formula, space group, functional, remark, result
Nb2IrPd, #123, PBEsol, -, ⟨ρλ⟩ (orientational average) 6.696 10⁻¹⁶ Ω m²; ρλ perpendicular to the c-axis 5.959 10⁻¹⁶ Ω m²; ρλ along the c-axis 8.894 10⁻¹⁶ Ω m²; VRH Poisson's ratio 0.310; isotropic aggregate VP 5.438 km/s; polycrystalline shear wave velocity 2.852 km/s
Mo2IrNi, #123, PBEsol, -, ⟨ρλ⟩ (orientational average) 8.582 10⁻¹⁶ Ω m²; ρλ perpendicular to the c-axis 7.629 10⁻¹⁶ Ω m²; ρλ along the c-axis 11.44 10⁻¹⁶ Ω m²; VRH Poisson's ratio 0.293; isotropic aggregate VP 6.044 km/s; polycrystalline shear wave velocity 3.268 km/s
BaCa, #65, r2SCAN+D3(BJ), doubtful, ⟨ρλ⟩ (orientational average) 25.76 10⁻¹⁶ Ω m²
LaHfIr2, #123, SG4, -, ⟨ρλ⟩ (orientational average) 9.803 10⁻¹⁶ Ω m²; ρλ perpendicular to the c-axis 10.39 10⁻¹⁶ Ω m²; ρλ along the c-axis 8.801 10⁻¹⁶ Ω m²; VRH Poisson's ratio 0.361; isotropic aggregate VP 3.813 km/s; polycrystalline shear wave velocity 1.780 km/s
MoZnSb, I4mm, PBEsol, -, ⟨ρλ⟩ (orientational average) 13.36 10⁻¹⁶ Ω m²; ρλ perpendicular to the c-axis 11.72 10⁻¹⁶ Ω m²; ρλ along the c-axis 18.56 10⁻¹⁶ Ω m²; VRH Poisson's ratio 0.258; isotropic aggregate VP 5.312 km/s; polycrystalline shear wave velocity 3.035 km/s
WRuNi2, #119, PBEsol, -, ⟨ρλ⟩ (orientational average) 9.849 10⁻¹⁶ Ω m²; ρλ perpendicular to the c-axis 11.41 10⁻¹⁶ Ω m²; ρλ along the c-axis 7.728 10⁻¹⁶ Ω m²; VRH Poisson's ratio 0.323; isotropic aggregate VP 5.797 km/s; polycrystalline shear wave velocity 2.967 km/s
Rh2PdSb, I4/mmm, PBEsol, -, ⟨ρλ⟩ (orientational average) 9.057 10⁻¹⁶ Ω m²; ρλ perpendicular to the c-axis 10.26 10⁻¹⁶ Ω m²; ρλ along the c-axis 7.337 10⁻¹⁶ Ω m²; VRH Poisson's ratio 0.377; isotropic aggregate VP 4.980 km/s; polycrystalline shear wave velocity 2.214 km/s
LaPtZn, P-6m2, PBEsol, -, ⟨ρλ⟩ (orientational average) 13.11 10⁻¹⁶ Ω m²; ρλ perpendicular to the c-axis 12.48 10⁻¹⁶ Ω m²; ρλ along the c-axis 14.59 10⁻¹⁶ Ω m²; VRH Poisson's ratio 0.427